Calculations on Ge₃Lu₃Ni₂ [No. 63] (r2SCAN-relaxed structure, a < b < c) with HSE06 + Boltzmann transport with a constant mean free path (remark: the same calculation in r2SCAN missed its lab check; so anisotropic that a polycrystal's value can lie far from the mean) yield an apparent carrier density from the size of the mean Hall coefficient at 295 K of 1.16 ×10²² cm⁻³ and a Hall mobility at 295 K per nm of mean free path of 1.81 cm²/(V s).